| compound | case | functional | result |
|---|---|---|---|
| TS of the protolysis RuOF4(g) + HCOOH(g) → RuO(HCOO)F3(g) + HF(g) | on the S = 0 spin surface | ωB97X-V | length of the forming H–F bond 0.96 Å; Mayer bond order of the forming H-F bond 0.87 |
| TS of the protolysis NbF2I3(g) + HI(g) → NbFI4(g) + HF(g) | on the S = 0 spin surface | ωB97X-D3(BJ) | length of the forming H–F bond 1.28 Å; Mayer bond order of the forming H-F bond 0.29 |
| reactant complex (RC) of the protolysis WOF4(g) + CH3CH2OH(g) → WO(CH3CH2O)F3(g) + HF(g) | calculated as a singlet | ωB97X-D3(BJ) | H–F separation for the bond created by the reaction 2.53 Å; H-F Mayer bond order (bond formed by the reaction) 0.00 |
| pre-reaction complex of the gas-phase protolysis PtF6 + (CH3)2NNH2 → Pt(CH3N(CH3)NH)F5 + HF | triplet state | ωB97X-D3(BJ) | H–F separation for the bond created by the reaction 1.66 Å; H-F Mayer bond order (bond formed by the reaction) 0.11 |